DFT results

RPBE-D3//r2SCAN+rVV10 run on SiHCl3 on OH/H-terminated Si(100)-(2×1), one of each per dimer, with the OH groups all on one side of the dimer row, coverage 0.85 per nm², reacted: split into SiOH2Cl2 (with OH from the surface, unbound) and Cl (on Si), 1 Si-Cl bond opened (remark: not checked against measurements; other products may be lower) finished: reactive adsorption energy from the gas (negative if exothermic) = -0.82 eV
r2SCAN+rVV10 run on WCl6 adsorbed on hydroxylated m-HfO2(-111), 2.3 terminal + 2.3 bridging OH nm⁻², coverage 0.76 per nm², reacted: split into WCl5 (on Hf and O) and Cl (on Hf), 1 W-Cl bond opened (remark: not checked against measurements; other products may be lower) finished: reactive adsorption energy from the gas (negative if exothermic) = -3.24 eV
r2SCAN+rVV10 run on ZrCl4 adsorbed on amorphous SiO2 with 4.1 Si-CH3 per nm², coverage 0.69 per nm², reacted: split into ZrCl3 (on O) and Cl (on Si), 1 Zr-Cl bond opened (remark: not checked against measurements; one small patch, and a learned potential made the glass; other products may be lower) finished: reactive adsorption energy from the gas (negative if exothermic) = -1.30 eV
HSE06-D3//r2SCAN+rVV10 run on O3 adsorbed on Ge(100)-(2×1), with one OH and one H on each dimer, and every OH on the same side of the row, coverage 0.78 per nm², reacted: split into O (on Ge) and O2 (on Ge), 1 O-O bond opened (remark: not checked against measurements; other products may be lower) finished: reactive adsorption energy from the gas (negative if exothermic) = -5.70 eV